DFT results

two-atom system of uncharged Mo and Pt in free space, lowest electronic state found, head-on collision, by centre-of-mass energy by scalar-relativistic CCSD(T) (remark: not checked against measurements) -> classical turning point at 300 eV 0.959 Å, classical turning point at 1000 eV 0.728 Å, classical turning point at 3000 eV 0.533 Å
two-atom system of uncharged Ru and Te in free space, lowest electronic state found, head-on collision, by centre-of-mass energy by scalar-relativistic Hartree-Fock (remark: not checked against measurements) -> classical turning point at 1000 eV 0.714 Å, classical turning point at 3000 eV 0.514 Å
two-atom system of uncharged Be and Sb in free space, lowest electronic state found, head-on collision, by centre-of-mass energy by scalar-relativistic Hartree-Fock (remark: not checked against measurements) -> classical turning point at 1000 eV 0.3723 Å, classical turning point at 3000 eV 0.232 Å
two-atom system of uncharged N and Lu in free space, lowest electronic state found, head-on collision, by centre-of-mass energy by scalar-relativistic PBE0 (remark: not checked against measurements) -> classical turning point at 1 eV 1.411 Å, classical turning point at 3 eV 1.352 Å, classical turning point at 10 eV 1.222 Å, classical turning point at 30 eV 1.051 Å, classical turning point at 100 eV 0.844 Å, classical turning point at 300 eV 0.653 Å
an isolated pair of neutral Br atoms, lowest electronic state found, head-on collision, by centre-of-mass energy by scalar-relativistic LDA (remark: not checked against measurements) -> classical turning point at 1 eV 1.787 Å, classical turning point at 3 eV 1.716 Å, classical turning point at 10 eV 1.570 Å, classical turning point at 30 eV 1.368 Å, classical turning point at 100 eV 1.098 Å, classical turning point at 300 eV 0.842 Å
two-atom system of uncharged Rh and Os in free space, lowest electronic state found, head-on collision, by centre-of-mass energy by scalar-relativistic LDA (remark: not checked against measurements) -> classical turning point at 300 eV 0.952 Å, classical turning point at 1000 eV 0.727 Å, classical turning point at 3000 eV 0.535 Å
two-atom system of uncharged I and Re in free space, lowest electronic state found, head-on collision, by centre-of-mass energy by scalar-relativistic LDA (remark: not checked against measurements; lacks spin-orbit coupling, which matters here) -> classical turning point at 1 eV 1.967 Å, classical turning point at 3 eV 1.897 Å, classical turning point at 10 eV 1.747 Å, classical turning point at 30 eV 1.538 Å, classical turning point at 100 eV 1.265 Å
an isolated pair of neutral Na atoms, lowest electronic state found, head-on collision, by centre-of-mass energy by scalar-relativistic MP2 (remark: not checked against measurements) -> classical turning point at 1000 eV 0.3276 Å, classical turning point at 3000 eV 0.1955 Å
two-atom system of uncharged Na and Ir in free space, lowest electronic state found, head-on collision, by centre-of-mass energy by scalar-relativistic PBE0 (remark: not checked against measurements) -> classical turning point at 300 eV 0.757 Å, classical turning point at 1000 eV 0.535 Å, classical turning point at 3000 eV 0.3683 Å
two-atom system of uncharged Mn and Bi in free space, lowest electronic state found, head-on collision, by centre-of-mass energy by scalar-relativistic LDA (remark: not checked against measurements) -> classical turning point at 300 eV 0.900 Å, classical turning point at 1000 eV 0.661 Å, classical turning point at 3000 eV 0.4793 Å
two-atom system of uncharged Rb and Sn in free space, lowest electronic state found, head-on collision, by centre-of-mass energy by scalar-relativistic MP2 (remark: not checked against measurements) -> classical turning point at 1000 eV 0.688 Å, classical turning point at 3000 eV 0.4826 Å
two-atom system of uncharged Ti and Cu in free space, lowest electronic state found, head-on collision, by centre-of-mass energy by scalar-relativistic LDA (remark: not checked against measurements) -> classical turning point at 1 eV 1.632 Å, classical turning point at 3 eV 1.537 Å, classical turning point at 10 eV 1.362 Å, classical turning point at 30 eV 1.164 Å, classical turning point at 100 eV 0.926 Å, classical turning point at 300 eV 0.710 Å